r2SCAN predicts that an O atom (bonded to 2 In and 1 Ga; 3.64 Å from the defect) at interstitial H (charge -1; as H on metal; nearest metals In at 1.7 Å, Ga at 1.9 Å, Ga at 2.9 Å, In at 3.4 Å and In at 3.5 Å) in InGaZnO<sub>4</sub> in the amorphous phase (remark: such values missed their lab check; a learned potential made the glass; usually not the lowest form at this charge; the sign means little, as η is near 1) has an electric quadrupole coupling constant C_Q of the O-17 nucleus of 4.28 MHz and an asymmetry η<sub>Q</sub> of the quadrupole coupling tensor of 0.96.
HSE06 ΔSCF on r2SCAN+rVV10 geometries predicts that an O atom (in C12H29HfO4; bonded to C and Hf; one of 3 alike) of reacted Hf(OiPr)4 (turned into C12H29HfO4 (with H from the slab, on O)) on α-cristobalite SiO2(101) with 4.9 single silanols per nm² (coverage 0.61 per nm²) (remark: not checked against measurements; other products may be lower) has a core-level O 1s binding-energy shift (relative to O bonded to C and Hf in gaseous Hf(OiPr)4) of -0.37 eV.
RPBE predicts that YNi<sub>4</sub>Si (space group #65) (cell chosen so that a < b) (remark: not checked against measurements) has an electron-phonon coupling constant λ of 0.269, an electron–phonon transport coupling parameter λ<sub>tr</sub> for current along a of 0.267, a b-axis transport EPC constant of 0.278, a λ<sub>tr</sub> along the c axis of 0.257 and an ω<sub>ln</sub> (log-averaged phonon frequency) of 19.3 meV.
TASK gives an Al(N)3 dangling-bond defect near the interfaces of Si<sub>3</sub>N<sub>4</sub> with the polar faces of Al<sub>0.25</sub>Ga<sub>0.75</sub>N (0.7 Å from interface 1 on the Al<sub>0.25</sub>Ga<sub>0.75</sub>N side, metal-face Al<sub>0.25</sub>Ga<sub>0.75</sub>N(0001) in contact with Si<sub>3</sub>N<sub>4</sub>) (remark: one site in one model; shallow levels aren't counted) a thermodynamically stable charge state for E<sub>F</sub> at the Al<sub>0.25</sub>Ga<sub>0.75</sub>N valence band maximum of 1 e and a stable charge q at the Al<sub>0.25</sub>Ga<sub>0.75</sub>N conduction-band edge Fermi level position of 0.00 e.
HISS predicts that N occupying the oxygen site in amorphous 4:2:3 In-Ga-Zn oxide (on a host O site, original nearest neighbours Ga (1.89 Å), Ga (1.92 Å), In (2.29 Å) and In (2.30 Å)) (remark: a learned potential made the glass; not checked against measurements, and a related check on crystals missed; a single hole may be bound too weakly; one site in one model) has a (+/0) CTL below the CBM of 1.09 eV, a (0/-) CTL below the CBM of 1.30 eV, a (+/0) CTL above the VBM of 2.10 eV and a (0/-) CTL above the VBM of 1.89 eV.
harmonic transition-state theory on r2SCAN+rVV10//rev-vdW-DF2 gives the reaction Ru(dmbd)(CO)3* + O* → Ru(CO)3* + CH3C(CH2)C(CH2)(CH3)O* on Ru(10-11) (dmbd: 2,3-dimethylbutadiene) (remark: the same calculation in rev-vdW-DF2 missed its lab check on barriers; a much lower path may exist) a log10(k<sub>f</sub>/s⁻¹) at 200 °C, per site at unit coverages of -12.0, a log10(k<sub>f</sub>/s⁻¹) at 300 °C, per site at unit coverages of -7.3 and a log10(k<sub>f</sub>/s⁻¹) at 400 °C, per site at unit coverages of -4.1.
r2SCAN gives an O atom (neighbours Ga at 1.94 Å (which has 5 O), Zn at 1.95 Å (3 O), Zn at 2.05 Å (5 O), In at 2.23 Å (6 O); 3.09 Å from the defect) at an O vacancy (charge +1; the missing O was bonded to 1 Ga and 3 Zn; nearest metals Zn at 1.8 Å, Zn at 2.1 Å, Zn at 2.3 Å, Ga at 2.7 Å and Zn at 2.9 Å) in amorphous 1:3:6 indium-gallium-zinc oxide (remark: a learned potential made the glass; this form is never the stable one in HSE06) a spin-up minus spin-down s-electron count in the atomic PAW sphere of 0.004 electrons and an atomic p spin population (PAW sphere) of 0.044 electrons.
optB88-vdW//rev-vdW-DF2 predicts that the surface reaction Al(CH<sub>3</sub>)<sub>3</sub>Cl(ads) + WOCl<sub>3</sub>(ads) → Al(CH<sub>3</sub>)<sub>2</sub>Cl(ads) + WO(CH<sub>3</sub>)Cl<sub>3</sub>(ads) on W(110) (remark: this method puts whole depositions too far uphill; a bond is so stretched that an adsorbate may be little more than its pieces) has a ΔE<sub>rxn</sub> (species adsorbed separately) of 0.81 eV.
r2SCAN+rVV10 predicts that polar orthorhombic (Pca21) ZrO2 with Ce on 12.5% of the cation sites, with the dopants filling adjacent cation planes in turn, normal to the polar phase's c axis (stress-free, Zr28Ce4O64 cell, uniform polarization reversal with oxygen crossing the cation planes, through Pbcm) (remark: not checked against measurements) has a ferroelectric switching energy barrier of 129.7 meV per formula unit, an energy difference between the reversed and initial states at fixed dopant positions of -0.1 meV per formula unit and a ½ΔP on switching, c-axis component of 71.1 μC/cm².
ωB97M-V/C-PCM//B3LYP-D4 with no outer waters gives the aqueous equilibrium [SnF2(OH)4]²⁻ + HF ⇌ [SnF3(OH)3]²⁻ + H2O (remark: not checked against measurements, and ωB97M-V/SMD's mean absolute error on binding constants is 8.1 log units) a logarithmic equilibrium constant log K at 25 °C of 11.1.
PBEsol on rescaled r2SCAN geometries predicts that cleavage on the (110) plane of NbAl3 (space group I4/mmm) (D022 structure, cut between atomic planes 1.35 Å apart, with Al outermost on one side and Nb and Al on the other) (remark: not checked against measurements; may be of another magnetic state) has a relaxed W<sub>sep</sub> (1×1 cell, total for the two surfaces) of 3.96 J m-2, an unrelaxed work of separation (both surfaces combined) of 4.61 J m-2 and an ideal cleavage strength (rigid separation, estimated at the opening where the r2SCAN stress peaks) of 31.1 GPa.
rev-vdW-DF2 predicts that a neighbouring pair of Se vacancies, one in the top and one in the bottom Se sublayer, in free-standing monolayer 1T-HfSe<sub>2</sub> (remark: a further charge may be stable) has a ground-state charge for electron chemical potential at midgap of 1 e.